Within N12, LuNi<sub>3</sub>Cu<sub>2</sub> (P6/mmm) is found to have a density of electronic states g(E) within roughly 0.4 eV on either side of the Fermi level of 0.761 states/eV per atom.
Nb<sub>3</sub>Mn<sub>2</sub>Ag (P4/mmm) was studied in HISS, where its density of electronic states g(E) within roughly 0.4 eV on either side of the Fermi level equals 0.541 states/eV per atom.
CoNiCuSn (Pmmm) was studied in rVV10, where its density of electronic states g(E) within roughly 0.4 eV on either side of the Fermi level equals 0.840 states/eV per atom.
Within r²SCAN, Cd<sub>2</sub>C (Fm-3m) is found to have a density of electronic states g(E) within roughly 0.4 eV on either side of the Fermi level of 0.113 states/eV per atom and a maximum zone-centre vibrational frequency of the computational cell of 381.8 cm⁻¹.
Sc4LiMg (P-1) was studied in mBEEF (remark: doubtful: the cells may differ in a second way, such as a distortion that only some of them made, so their differences needn't come from the stated change), where its density of electronic states g(E) within roughly 0.4 eV on either side of the Fermi level equals 1.114 states/eV per atom.
Zr<sub>3</sub>Co<sub>4</sub>Ge<sub>4</sub> (Immm) (-0.8% biaxial strain in the (001) plane) was studied in LDA, where its density of electronic states g(E) within roughly 0.4 eV on either side of the Fermi level equals 0.740 states/eV per atom.
Within r²SCAN, Sr<sub>2</sub>CaPt<sub>3</sub>Si<sub>6</sub> (C2/m) is found to have a density of electronic states g(E) within roughly 0.4 eV on either side of the Fermi level of 0.283 states/eV per atom.
Within HSE06, PtAu<sub>2</sub>Hg (Cmm2) is found to have a density of electronic states g(E) within roughly 0.4 eV on either side of the Fermi level of 0.256 states/eV per atom.
Cu<sub>2</sub>GeSe<sub>3</sub> (copper germanium selenide) (P31m) was studied in SOGGA, where its density of electronic states g(E) within roughly 0.4 eV on either side of the Fermi level equals 0.437 states/eV per atom.
Within r²SCAN, La<sub>4</sub>Co<sub>3</sub>IrGe<sub>4</sub> (I-42m) is found to have a density of electronic states g(E) within roughly 0.4 eV on either side of the Fermi level of 0.638 states/eV per atom, a near-E<sub>F</sub> spin polarization of 6.22 %, a maximum zone-centre vibrational frequency of the computational cell of 234.4 cm⁻¹, a highest spin moment of any atom of 1.080 Bohr magnetons and a mixing energy relative to LaCoGe and LaIrGe in the P4/nmm structure of 5.608 meV/atom.
Ti<sub>3</sub>V<sub>3</sub>Mo<sub>2</sub>WCo<sub>3</sub> (Imm2) was studied in vdW-DF2, where its density of electronic states g(E) within roughly 0.4 eV on either side of the Fermi level equals 0.941 states/eV per atom.
GaB<sub>3</sub>Sb<sub>4</sub> (Pmm2) was studied in PBEsol+SOC, where its density of electronic states g(E) within roughly 0.4 eV on either side of the Fermi level equals 0.050 states/eV per atom.